Calculated properties

Si, arsenic substitutional neighboring chlorine at an interstitial site, energetically preferred configuration in each charge state
functional: hybrid DFT (HSE06)
relaxation volume in charge state 0: 21.0 Å³
biaxial strain coefficient of the defect formation energy ((001) plane, tensile positive), lowest value over all orientations, charge state 0: -178 meV/%
max. slope of formation energy vs. (001) biaxial tensile strain across orientational variants of the defect, charge 0: -153 meV/%
strain derivative of the defect formation energy for uniaxial stress along [110] (tensile strain positive), charge state 0, minimum over defect orientations: -183 meV/%
dE_f/dε for uniaxial stress ∥ [110] (ε > 0 in tension, q = 0, max. over orientations): 17 meV/%